Calculated properties

Formula & Space group & System & Functional & Remark & Total spin moment m_s of the cell [μ_B] & Largest local magnetic moment (spin contribution) [μ_B] \\
\hline
thortveitite (scandium pyrosilicate) & - & Pb(Sc) defect, substituted fraction x = 1/6 & vdW-DF-cx & - & 1 & 0.253 \\
Bi₂Na₂KRb₃ & P3m1 & Te(Bi) defect (site 1 of 2), substituted fraction x = 1/8 & Hartree-Fock & - & 1 & 0.017 \\
ZnCoSr₂O₂Se₂ & Cm & F(O) defect (next to 1 Zn), substituted fraction x = 1/8 & r2SCANh & doubtful & 0.000 & 2.301 \\
Mn₂CaNAs & Cmcm & As(N)⁰ defect, 30-atom supercell & DFT-r2SCAN & - & 0.000 & 3.451 \\
TiZr₂Ba₃O₉ & P3̄m1 & V(O)⁰ defect (next to 2 Zr), 30-atom supercell & DFT (LDA) & doubtful & 0.367 & 0.048 \\
Al2B4N5P & P1 & S substituting for N (site 2 of 3), 1 in 15 & MVS & - & 0.995 & 0.240 \\
InKSbH & R3m & V(Sb)⁰ defect, 52-atom supercell & DFT-r2SCAN & doubtful & 0.500 & 0.009 \\
CaCoF5 & C2/c & neutral Co interstitial, 28-atom cell & r2SCAN+rVV10 & not the ground state & 17 & 3.063 \\
MgCr2O4 & Cmcm & F substituting for O (next to 3 Cr and 2 Mg), 1 in 24 & r2SCAN+rVV10 & not the ground state & 35.02 & 2.511 \\
RbCuO & I4/mmm & Ra substituting for Rb, 1 in 12 & DFT (LDA) & doubtful & 0.038 & 0.001 \\
Na₃TeH & P6₃/mmc & P(Te) defect, substituted fraction x = 1/6 & mBJ & - & 1 & 0.380 \\
double perovskite ReZnBa₂O₆ & - & V(Re)⁰ defect, 40-atom supercell & r2SCAN+rVV10 & doubtful: the moment doesn't fit the electron count, so bands are partly filled on this k-mesh & 2.364 & 0.218 \\